Relaxed structures from a DFT study of Zr(cyclo[CCHCHCHCH])Cl3 adsorbed on Al-terminated D023-ZrAl3(110)

They can include metastable forms and reference structures, such as a clean host or a free molecule. Learned potentials proposed many of the starting structures, and made any amorphous part.

A slab (Al66C5Cl3H4Zr19), relaxed in rev-vdW-DF2 with the first 48 atoms held:
97
Lattice="12.1265 0 0 -0.2084 12.1247 0 0 0 27.5" pbc="T T F"
Al 6.063 0 6
Al 0.993 1.01 6
Al 8.05 2.021 6
Al 2.979 3.031 6
Al 10.036 4.042 6
Al 4.966 5.052 6
Al -0.104 6.062 6
Al 6.952 7.073 6
Al 1.882 8.083 6
Al 8.938 9.094 6
Al 3.869 10.104 6
Al 10.925 11.114 6
Al 3.529 0.505 7.417
Zr 10.662 1.439 7.417
Zr 5.437 2.602 7.417
Al 0.444 3.537 7.417
Al 7.502 4.546 7.417
Zr 2.508 5.481 7.417
Zr 9.41 6.644 7.417
Al 4.416 7.579 7.417
Al 11.474 8.588 7.417
Zr 6.481 9.523 7.417
Zr 1.256 10.685 7.417
Al 8.389 11.62 7.417
Al 6.063 0 8.834
Al 0.993 1.01 8.834
Al 8.05 2.021 8.834
Al 2.979 3.031 8.834
Al 10.036 4.042 8.834
Al 4.966 5.052 8.834
Al -0.104 6.062 8.834
Al 6.952 7.073 8.834
Al 1.882 8.083 8.834
Al 8.938 9.094 8.834
Al 3.869 10.104 8.834
Al 10.925 11.114 8.834
Zr 3.451 0.581 10.25
Al 10.584 1.516 10.25
Al 5.515 2.525 10.25
Zr 0.522 3.46 10.25
Zr 7.423 4.623 10.25
Al 2.43 5.558 10.25
Al 9.488 6.567 10.25
Zr 4.495 7.502 10.25
Zr 11.396 8.665 10.25
Al 6.403 9.599 10.25
Al 1.334 10.608 10.25
Zr 8.467 11.543 10.25
Al 8.046 2.02 11.582
Al 10.03 4.042 11.583
Al 12.007 6.066 11.553
Al 1.885 8.081 11.587
Al 3.866 10.103 11.635
Al 5.854 12.121 11.581
Al 1.01 1.01 11.706
Al 2.979 3.029 11.686
Al 4.983 5.078 11.72
Al 6.94 7.079 11.732
Al 8.957 9.122 11.732
Al 10.924 11.096 11.672
Zr 10.652 1.437 13.033
Zr 5.454 2.602 13.039
Zr 2.48 5.492 13.028
Zr 9.402 6.642 13.055
Zr 6.473 9.552 13.075
Zr 1.248 10.636 13.091
Al 11.439 8.564 13.246
Al 8.431 11.571 13.313
Al 3.45 0.568 13.379
Al 0.516 3.439 13.42
Al 7.422 4.628 13.436
Al 4.431 7.587 13.414
Al 6.069 0.027 14.231
Al 8.053 2.035 14.239
Al 10.023 4.027 14.226
Al 11.995 5.987 14.185
Al 1.876 8.007 14.343
Al 3.847 10.191 14.432
Al 10.921 11.145 14.41
Al 3.011 3.058 14.464
Al 4.951 5.098 14.538
Al 0.959 0.997 14.618
Al 6.916 7.09 14.566
Al 8.953 9.118 14.625
C 10.335 9.849 16.104
Zr 0.874 10.264 16.29
H 11.086 7.755 16.409
Cl 1.865 7.851 16.667
C 11.029 8.777 16.778
Cl 3.448 10.585 16.764
H 10.129 11.994 16.794
Cl 1.279 0.702 16.908
C 10.509 10.988 16.982
C 11.523 9.225 18.029
C 11.241 10.607 18.135
H -0.092 8.613 18.77
H 11.518 11.264 18.956

A slab (Al66C5Cl3H4Zr19), relaxed in rev-vdW-DF2 with the first 48 atoms held:
97
Lattice="12.1265 0 0 -0.2084 12.1247 0 0 0 27.5" pbc="T T F"
Al 6.063 0 6
Al 0.993 1.01 6
Al 8.05 2.021 6
Al 2.979 3.031 6
Al 10.036 4.042 6
Al 4.966 5.052 6
Al -0.104 6.062 6
Al 6.952 7.073 6
Al 1.882 8.083 6
Al 8.938 9.094 6
Al 3.869 10.104 6
Al 10.925 11.114 6
Al 3.529 0.505 7.417
Zr 10.662 1.439 7.417
Zr 5.437 2.602 7.417
Al 0.444 3.537 7.417
Al 7.502 4.546 7.417
Zr 2.508 5.481 7.417
Zr 9.41 6.644 7.417
Al 4.416 7.579 7.417
Al 11.474 8.588 7.417
Zr 6.481 9.523 7.417
Zr 1.256 10.685 7.417
Al 8.389 11.62 7.417
Al 6.063 0 8.834
Al 0.993 1.01 8.834
Al 8.05 2.021 8.834
Al 2.979 3.031 8.834
Al 10.036 4.042 8.834
Al 4.966 5.052 8.834
Al -0.104 6.062 8.834
Al 6.952 7.073 8.834
Al 1.882 8.083 8.834
Al 8.938 9.094 8.834
Al 3.869 10.104 8.834
Al 10.925 11.114 8.834
Zr 3.451 0.581 10.25
Al 10.584 1.516 10.25
Al 5.515 2.525 10.25
Zr 0.522 3.46 10.25
Zr 7.423 4.623 10.25
Al 2.43 5.558 10.25
Al 9.488 6.567 10.25
Zr 4.495 7.502 10.25
Zr 11.396 8.665 10.25
Al 6.403 9.599 10.25
Al 1.334 10.608 10.25
Zr 8.467 11.543 10.25
Al 6.059 0.006 11.558
Al 8.053 2.025 11.581
Al 10.034 4.035 11.582
Al 12.013 6.065 11.562
Al 1.882 8.091 11.617
Al 3.862 10.101 11.604
Al 1.02 1.023 11.737
Al 2.985 3.046 11.67
Al 4.978 5.078 11.723
Al 6.925 7.056 11.717
Al 8.934 9.088 11.671
Al 10.928 11.097 11.708
Zr 10.656 1.437 13.044
Zr 5.455 2.604 13.04
Zr 2.474 5.514 13.035
Zr 9.401 6.616 13.028
Zr 6.462 9.545 13.026
Zr 1.282 10.675 13.106
Al 11.41 8.633 13.32
Al 3.456 0.596 13.378
Al 0.501 3.475 13.357
Al 7.42 4.618 13.437
Al 4.409 7.576 13.397
Al 8.483 11.533 13.425
Al 6.1 0.021 14.186
Al 8.066 2.016 14.23
Al 10.027 4.022 14.236
Al 11.98 6.033 14.204
Al 3.007 3.108 14.44
Al 1.799 8.057 14.412
Al 8.907 9.035 14.432
Al 3.908 10.138 14.358
Al 4.95 5.106 14.542
Al 6.895 7.08 14.533
Al 10.954 11.113 14.57
Al 0.928 1.083 14.655
Zr 1.454 10.678 16.388
H 3.698 0.827 16.533
C 1.452 0.989 16.562
Cl 4.008 9.995 16.659
Cl 11.003 10.144 16.729
Cl 1.454 8.079 16.773
C 2.757 0.634 17.049
H 11.588 0.582 17.491
C 0.544 0.504 17.552
C 2.425 12.085 18.295
C 1.049 11.988 18.6
H 3.241 11.693 18.898
H 0.617 11.51 19.477

A slab (Al66C5Cl3H4Zr19), relaxed in rev-vdW-DF2 with the first 48 atoms held:
97
Lattice="12.1265 0 0 -0.2084 12.1247 0 0 0 27.5" pbc="T T F"
Al 6.063 0 6
Al 0.993 1.01 6
Al 8.05 2.021 6
Al 2.979 3.031 6
Al 10.036 4.042 6
Al 4.966 5.052 6
Al -0.104 6.062 6
Al 6.952 7.073 6
Al 1.882 8.083 6
Al 8.938 9.094 6
Al 3.869 10.104 6
Al 10.925 11.114 6
Al 3.529 0.505 7.417
Zr 10.662 1.439 7.417
Zr 5.437 2.602 7.417
Al 0.444 3.537 7.417
Al 7.502 4.546 7.417
Zr 2.508 5.481 7.417
Zr 9.41 6.644 7.417
Al 4.416 7.579 7.417
Al 11.474 8.588 7.417
Zr 6.481 9.523 7.417
Zr 1.256 10.685 7.417
Al 8.389 11.62 7.417
Al 6.063 0 8.834
Al 0.993 1.01 8.834
Al 8.05 2.021 8.834
Al 2.979 3.031 8.834
Al 10.036 4.042 8.834
Al 4.966 5.052 8.834
Al -0.104 6.062 8.834
Al 6.952 7.073 8.834
Al 1.882 8.083 8.834
Al 8.938 9.094 8.834
Al 3.869 10.104 8.834
Al 10.925 11.114 8.834
Zr 3.451 0.581 10.25
Al 10.584 1.516 10.25
Al 5.515 2.525 10.25
Zr 0.522 3.46 10.25
Zr 7.423 4.623 10.25
Al 2.43 5.558 10.25
Al 9.488 6.567 10.25
Zr 4.495 7.502 10.25
Zr 11.396 8.665 10.25
Al 6.403 9.599 10.25
Al 1.334 10.608 10.25
Zr 8.467 11.543 10.25
Al 12.017 6.069 11.545
Al 6.054 0.006 11.552
Al 8.054 2.022 11.579
Al 10.032 4.036 11.579
Al 3.857 10.105 11.602
Al 1.014 1.015 11.709
Al 2.985 3.034 11.68
Al 4.981 5.079 11.718
Al 6.927 7.062 11.721
Al 1.876 8.086 11.65
Al 8.931 9.09 11.681
Al 10.922 11.097 11.704
Zr 10.67 1.439 13.032
Zr 5.465 2.612 13.028
Zr 2.491 5.484 13.022
Zr 9.406 6.62 13.036
Zr 6.45 9.554 13.038
Zr 1.256 10.679 13.11
Al 3.47 0.591 13.339
Al 0.537 3.426 13.441
Al 7.429 4.623 13.433
Al 4.412 7.582 13.421
Al 11.416 8.624 13.384
Al 8.473 11.552 13.399
Al 6.102 0.048 14.182
Al 8.076 2.026 14.229
Al 10.037 4.012 14.226
Al 11.985 5.988 14.167
Al 8.895 9.065 14.447
Al 3.886 10.205 14.354
Al 3.028 3.061 14.46
Al 4.96 5.102 14.536
Al 6.906 7.084 14.54
Al 1.843 7.971 14.456
Al 1.012 0.995 14.636
Al 10.918 11.15 14.589
C 1.578 8.03 16.421
Zr 1.352 10.44 16.383
H 11.464 8.166 16.56
Cl 3.866 11.027 16.621
Cl 1.478 0.921 16.943
Cl 10.887 11.052 16.869
C 0.31 8.339 17.02
H 3.629 8.395 17.23
C 2.553 8.457 17.372
C 0.519 8.936 18.296
C 1.912 9.018 18.509
H 11.873 9.28 18.98
H 2.402 9.441 19.384

A slab (Al66C5Cl3H4Zr19), relaxed in rev-vdW-DF2 with the first 48 atoms held:
97
Lattice="12.1265 0 0 -0.2084 12.1247 0 0 0 27.5" pbc="T T F"
Al 6.063 0 6
Al 0.993 1.01 6
Al 8.05 2.021 6
Al 2.979 3.031 6
Al 10.036 4.042 6
Al 4.966 5.052 6
Al -0.104 6.062 6
Al 6.952 7.073 6
Al 1.882 8.083 6
Al 8.938 9.094 6
Al 3.869 10.104 6
Al 10.925 11.114 6
Al 3.529 0.505 7.417
Zr 10.662 1.439 7.417
Zr 5.437 2.602 7.417
Al 0.444 3.537 7.417
Al 7.502 4.546 7.417
Zr 2.508 5.481 7.417
Zr 9.41 6.644 7.417
Al 4.416 7.579 7.417
Al 11.474 8.588 7.417
Zr 6.481 9.523 7.417
Zr 1.256 10.685 7.417
Al 8.389 11.62 7.417
Al 6.063 0 8.834
Al 0.993 1.01 8.834
Al 8.05 2.021 8.834
Al 2.979 3.031 8.834
Al 10.036 4.042 8.834
Al 4.966 5.052 8.834
Al -0.104 6.062 8.834
Al 6.952 7.073 8.834
Al 1.882 8.083 8.834
Al 8.938 9.094 8.834
Al 3.869 10.104 8.834
Al 10.925 11.114 8.834
Zr 3.451 0.581 10.25
Al 10.584 1.516 10.25
Al 5.515 2.525 10.25
Zr 0.522 3.46 10.25
Zr 7.423 4.623 10.25
Al 2.43 5.558 10.25
Al 9.488 6.567 10.25
Zr 4.495 7.502 10.25
Zr 11.396 8.665 10.25
Al 6.403 9.599 10.25
Al 1.334 10.608 10.25
Zr 8.467 11.543 10.25
Al 8.049 2.021 11.582
Al 10.026 4.054 11.552
Al -0.105 6.065 11.58
Al 1.877 8.084 11.578
Al 3.871 10.109 11.572
Al 5.859 12.123 11.63
Al 0.99 1.009 11.685
Al 2.971 3.014 11.699
Al 4.984 5.062 11.706
Al 6.943 7.067 11.712
Al 8.943 9.114 11.729
Al 10.901 11.101 11.721
Zr 10.64 1.468 13.037
Zr 2.492 5.485 13.021
Zr 9.423 6.653 13.037
Zr 1.261 10.665 13.035
Zr 5.459 2.59 13.087
Zr 6.463 9.532 13.062
Al 7.46 4.621 13.277
Al 3.464 0.554 13.369
Al 0.519 3.47 13.409
Al 4.517 7.482 13.415
Al 11.403 8.666 13.424
Al 8.394 11.606 13.43
Al 10.082 4.085 14.183
Al -0.09 6.076 14.224
Al 1.89 8.065 14.227
Al 3.848 10.062 14.214
Al 8.113 2.069 14.319
Al 5.799 12.093 14.415
Al 0.964 0.984 14.458
Al 4.878 5.036 14.55
Al 8.937 9.134 14.542
Al 10.889 11.122 14.535
Al 2.959 3.048 14.569
Al 6.999 7.084 14.659
Zr 5.672 2.731 16.129
C 5.623 5.031 16.498
H 7.847 5.507 16.488
C 6.83 5.901 16.549
Cl 8.105 2.593 16.718
Cl 5.716 0.199 16.775
Cl 3.271 2.687 16.928
C 4.608 5.828 17.131
H 3.561 5.531 17.21
C 6.495 7.087 17.268
C 5.127 7.05 17.582
H 7.198 7.871 17.552
H 4.565 7.839 18.079

A slab (Al66C5Cl3H4Zr19), relaxed in rev-vdW-DF2 with the first 48 atoms held:
97
Lattice="12.1265 0 0 -0.2084 12.1247 0 0 0 27.5" pbc="T T F"
Al 6.063 0 6
Al 0.993 1.01 6
Al 8.05 2.021 6
Al 2.979 3.031 6
Al 10.036 4.042 6
Al 4.966 5.052 6
Al -0.104 6.062 6
Al 6.952 7.073 6
Al 1.882 8.083 6
Al 8.938 9.094 6
Al 3.869 10.104 6
Al 10.925 11.114 6
Al 3.529 0.505 7.417
Zr 10.662 1.439 7.417
Zr 5.437 2.602 7.417
Al 0.444 3.537 7.417
Al 7.502 4.546 7.417
Zr 2.508 5.481 7.417
Zr 9.41 6.644 7.417
Al 4.416 7.579 7.417
Al 11.474 8.588 7.417
Zr 6.481 9.523 7.417
Zr 1.256 10.685 7.417
Al 8.389 11.62 7.417
Al 6.063 0 8.834
Al 0.993 1.01 8.834
Al 8.05 2.021 8.834
Al 2.979 3.031 8.834
Al 10.036 4.042 8.834
Al 4.966 5.052 8.834
Al -0.104 6.062 8.834
Al 6.952 7.073 8.834
Al 1.882 8.083 8.834
Al 8.938 9.094 8.834
Al 3.869 10.104 8.834
Al 10.925 11.114 8.834
Zr 3.451 0.581 10.25
Al 10.584 1.516 10.25
Al 5.515 2.525 10.25
Zr 0.522 3.46 10.25
Zr 7.423 4.623 10.25
Al 2.43 5.558 10.25
Al 9.488 6.567 10.25
Zr 4.495 7.502 10.25
Zr 11.396 8.665 10.25
Al 6.403 9.599 10.25
Al 1.334 10.608 10.25
Zr 8.467 11.543 10.25
Al 1.872 8.081 11.531
Al 6.06 0.003 11.571
Al 8.058 2.028 11.584
Al 10.032 4.046 11.587
Al 3.858 10.092 11.62
Al 1.018 1.022 11.721
Al 2.982 3.025 11.694
Al 4.989 5.066 11.715
Al -0.096 6.084 11.657
Al 6.933 7.058 11.718
Al 8.92 9.085 11.663
Al 10.912 11.112 11.685
Zr 5.465 2.596 13.034
Zr 2.522 5.48 13.01
Zr 9.415 6.625 13.042
Zr 6.449 9.544 13.034
Zr 10.68 1.455 13.055
Zr 1.234 10.639 13.075
Al 11.342 8.66 13.306
Al 3.468 0.548 13.377
Al 7.442 4.611 13.42
Al 4.474 7.537 13.398
Al 8.454 11.562 13.362
Al 0.538 3.47 13.515
Al 1.885 8.048 14.144
Al 6.084 0.028 14.211
Al 8.08 2.027 14.238
Al 10.063 4.041 14.245
Al -0.083 6.116 14.435
Al 8.873 9.064 14.425
Al 3.886 10.141 14.385
Al 3.024 3.039 14.485
Al 4.975 5.073 14.54
Al 6.928 7.066 14.545
Al 10.886 11.176 14.545
Al 1.038 0.927 14.682
C 0.53 7.307 16.048
Zr 1.067 9.94 16.236
H 2.749 7.047 16.406
C 1.795 7.469 16.732
H 10.649 8.064 16.669
Cl 3.641 10.198 16.707
Cl 10.743 10.885 16.813
Cl 1.543 0.389 16.931
C 11.713 7.987 16.884
C 1.597 8.154 17.963
C 0.222 8.458 18.069
H 2.371 8.394 18.688
H 11.861 8.96 18.902
